First-principles data

Cs2AuH5 (space group #107) | TASK | computed energy separation between the highest filled and lowest empty states 2.583 eV
Cd2Sn3ZnO6 (space group #8), neutral copper in an interstitial position, 24-atom simulation cell | HSE06+D3(BJ) | computed energy separation between the highest filled and lowest empty states 0.000 eV
Ge8S3SeTe4 (space group P1), B substituting for Ge (site 2 of 8), 1 in 16 | DFT-PBEsol (remark: doubtful: the moment doesn't fit the electron count, so bands are partly filled on this k-mesh) | computed energy separation between the highest filled and lowest empty states 0.000 eV
ordered Ga0.25Al0.75As (space group #160), neutral arsenic vacancy (site 6 of 8), 48-atom simulation cell | MGGAC | computed energy separation between the highest filled and lowest empty states 0.000 eV